Simulation summary

4H-carborundum (P63mc), Al–vacancy defect pair (Al_Si–V_C), 4H polytype, charge 0, spin 1/2, on the hexagonal site of C and the quasi-cubic site of Si, about Cs symmetry, nucleus: Si with 3 C at 1.87 to 1.90 Å, 3.22 Å from the atom with the most spin, mean of 2 alike
functional: PBEsol on HSE06 geometries
N↑ − N↓ in the atom's Voronoi cell: 0.095 electrons

diamond cubic elemental silicon, Zn–vacancy pair (Zn_Si–V_Si), charge -2, spin 1, about C3v symmetry, nucleus: Si with 4 Si at 2.35 to 2.37 Å, 2.37 Å from the atom with the most spin, mean of 6 alike
functional: PBEsol on HSE06 geometries
N↑ − N↓ in the atom's Voronoi cell: 0.039 electrons

alpha-quartz silicon dioxide, P–F defect pair (P_Si–F_i), charge +1, spin 1/2, about C1 symmetry, nucleus: Si with 4 O at 1.62 to 1.88 Å and 1 F at 1.64 Å, 1.88 Å from the atom with the most spin
functional: r²SCAN on HSE06 geometries
remark: HSE06, which gave the structure, may spread the hole too far
N↑ − N↓ in the atom's Voronoi cell: -0.011 electrons

monoclinic hafnium dioxide (P21/c), Co atom occupying a Hf lattice site (Co_Hf), charge 0, spin 5/2, about C1 symmetry, nucleus: Hf with 7 O at 2.04 to 2.24 Å, 3.78 Å from the atom with the most spin
functional: DD-PBE0 on HSE06 geometries
remark: a lower, rearranged state exists
N↑ − N↓ in the atom's Voronoi cell: 0.009 electrons